DFT results

orthorhombic CdAs2 [Pna2_1], (010) slab, 8.5 Å slab; r2SCAN; electron work function: 4.89 eV
GaZnMg4, (110)-oriented slab, slab thickness of about 12 Å; r2SCAN-L; electron work function: 3.81 eV
Sr2Cu2Zn [Immm], (100) surface, 8.5 Å film; HISS; electron work function: 2.60 eV
orthorhombic PdK2S2 [Immm], (100) slab, 5.4 Å slab; HSE06; electron work function: 2.56 eV
tetragonal In5Pt [I4/mcm], (110) slab, 7.0 Å slab; PBEsol; electron work function: 4.09 eV
rhombohedral ZnV2N [R-3m], (11-20) slab, 4.3 Å slab; PBEsol; electron work function: 3.92 eV
NiSe2 [I41/amd], (110) surface, 9.7 Å film; PBEsol; electron work function: 4.89 eV
BaYCo4P4 [P4/mmm], (101) surface, 3.5 Å film; HISS (remark: doubtful); electron work function: 4.28 eV
WTi2B2, (100)-oriented slab, roughly 9 angstroms thick, using the ordered phase's crystallographic axes; HSE06; electron work function: 3.86 eV
hexagonal AgPd [P-6m2], (11-20) slab, 7.0 Å slab; optB88-vdW; electron work function: 4.70 eV
rhombohedral Al6Ni [R-3], (10-10) slab, 10.5 Å slab; r2SCAN+rVV10; electron work function: 4.22 eV
NbNiSi [Pnma], (001) surface, 3.5 Å film; SG4; electron work function: 4.04 eV
YNi2Al2 [I4/mmm], (100) surface, 6.0 Å film; r2SCAN; electron work function: 3.93 eV
trigonal InZn2Sb2 [P-3m1], (11-20) slab, 6.5 Å slab; r2SCAN; electron work function: 4.75 eV
LaRhSb2, (100) film, about 13 Å thick (on the ordered crystal's own axes); PBEsol; electron work function: 3.69 eV
Sr3RuC4 [C2/m], (010) surface, 5.6 Å film; r2SCAN; electron work function: 3.37 eV
trigonal Co2RhLa6 [P-31m], (11-20) slab, 3.5 Å slab; HSE06; electron work function: 2.76 eV
AlNi4, (001)-oriented slab, ~7 Å thick, outermost Al replaced by In; HSE06 (remark: doubtful: the cells may be in different spin or electronic states, so their differences needn't come from the stated change); electron work function: 4.47 eV
Ti7Nb3 [C2/m], (010) surface, 9.2 Å film; HSE06; electron work function: 4.60 eV
ZnMg4Ca2, (0001)-oriented slab, roughly 15 angstroms thick, using the ordered phase's crystallographic axes; MS0; electron work function: 3.73 eV
Co2GdB2, (101)-oriented slab, ~10 Å thick, outermost Co replaced by Ir; PBEsol; electron work function: 5.14 eV
cubic Zn2AuTi [Fm-3m], (110) slab, 8.7 Å slab; SG4; electron work function: 4.32 eV
Ru2MoHf3, (110)-oriented slab, ~11 Å thick, outermost Ru replaced by Co; HSE06; electron work function: 4.16 eV
TiNbO4, (110) film, about 7 Å thick ({100} on the underlying tetragonal axes), with S for the outermost O; HSE06; electron work function: 5.56 eV
tetragonal Zn4PtY5 [P4/mmm], (110) slab, 7.5 Å slab; LDA; electron work function: 3.04 eV
cubic PtSnGe [F-43m], (110) slab, 8.8 Å slab; r2SCAN+SOC; electron work function: 4.60 eV
Sn2MnY6, (10-10)-oriented slab, roughly 14 angstroms thick, using the ordered phase's crystallographic axes; HSE12; electron work function: 3.06 eV
tetragonal Ir3MoTi4 [I4/mmm], (100) slab, 6.6 Å slab; PBEsol; electron work function: 4.59 eV
YInSn [P3m1], (11-20) surface, 6.9 Å film; PBEsol; electron work function: 4.23 eV
SrPtIn [P-62m], (10-10) surface, 6.6 Å film; PBEsol; electron work function: 2.71 eV
PtAg [P-3m1], (10-10) surface, 9.6 Å film; r2SCAN+SOC (remark: doubtful: the cells may differ in a second way, such as a distortion that only some of them made, so their differences needn't come from the stated change); electron work function: 4.93 eV
triclinic InCu3Ag [P-1], (001) slab, 18.2 Å slab; PBEsol; electron work function: 4.40 eV